Calculated properties

Q: What does TPSS give for a nanosheet of 3R-molybdenum diselenide (1L nanosheet)?
A: The ionisation energy is 5.36 eV.

Q: What does DFT-LDA give for $\mathrm{O_{C}}$ in a sheet of carbon (1/32 substitution)?
A: The ionisation energy is 4.28 eV.

Task: estimate the GGA-PBEsol result for the (100) surface of Sr4As2O in I4/mmm (9.6 Å film).
Answer: ionisation energy 2.61 eV

Task: estimate the DFT-LDA result for BiNaSe$_{2}$ (0 0 1) in Fd-3m (9.1 Å thick film).
Answer: ionisation energy 5.06 eV